Q: What does r²SCAN+rVV10 give for CsScSe2O6 (Pnma)?
A: The cohesive energy per atom is 4.69 eV/atom.